1. CuAg4 (Pmmm), (110) facet, 4.5 Å film: r2SCAN ⟨dNN⟩ 2.731 Å, slab thickness d between the centres of the outermost atoms 2.449 Å, shortest interatomic distance d_min 2.501 Å
2. Ni5Pd4Fe4, (100) slab, about 9 Å thick (on the ordered crystal's own axes), with Pt for the outermost Fe: r2SCAN work function φ 4.96 eV
3. Ga3AlNi2Co2Ir4Hf4 (Fmm2): r2SCAN (remark: doubtful: it includes the strain energy of another functional's geometry) formation energy referenced to the P-4m2 phases of Hf2Ir2CoNiAl2 and Hf2Ir2CoNiGa2 -1.650 meV per atom
4. Cr8Rh (I4/mmm), (101) surface, 8.1 Å film: HSE06 work function φ 3.80 eV
5. Bi4Te4SeS (P2/m): HSEsol (remark: doubtful: it includes the strain energy of another functional's geometry) formation energy referenced to the R-3m phases of Bi2Te2Se and Bi2Te2S 2.543 meV per atom
6. InAg2MgBa (I-4m2): LDA near-Fermi-level density of states (DOS, window half-width ≈ 0.4 eV) 0.577 states/eV per atom
7. In2Ga2Al3N7 (Cm), neutral Al-on-In antisite (site 1 of 2), 28-atom cell, from the pure elements: PET-OMat-S (machine-learned potential) formation energy E_f -3.08 eV
8. Li2RhGa (F-43m), neutral Li vacancy (next to 4 Ga and 4 Li), 32-atom cell: r2SCAN near-Fermi-level density of states (DOS, window half-width ≈ 0.4 eV) 0.317 states/eV per atom
9. Al2CuNb (P4/mmm), Pd substitutional on Cu, 1 in 8: r2SCAN near-Fermi-level density of states (DOS, window half-width ≈ 0.4 eV) 0.301 states/eV per atom
10. AgMoZr6 (C2/m), Pb substitutional on Mo, 1 in 4: r²SCAN+SOC near-Fermi-level density of states (DOS, window half-width ≈ 0.4 eV) 1.008 states/eV per atom
11. Al4Ta2C5 (C2/m): mBEEF near-Fermi-level density of states (DOS, window half-width ≈ 0.4 eV) 0.136 states/eV per atom
12. Cu2SiTe3 (Fdd2), (010) facet, 18.7 Å film: r2SCAN (remark: doubtful) work function φ 4.91 eV
13. Co5Cr, (100) slab, about 7 Å thick ({110} on the underlying cubic axes): r2SCAN (remark: doubtful) total magnetic moment per atom 0.92 μB per atom
14. wolframite TaInO4, (001) facet, 7.8 Å film: HSEsol ionisation energy 7.78 eV
15. Cu2Sr3Ge3 (Cmcm), neutral Sr monovacancy (9-fold site), 32-atom cell, from the pure elements: HSE06 (remark: doubtful: it includes the strain energy of another functional's geometry) formation energy E_f 2.48 eV
16. Mo2WTiSe4Te4 (Cm): rev-vdW-DF2 mean atomic volume 23.2 Å3/atom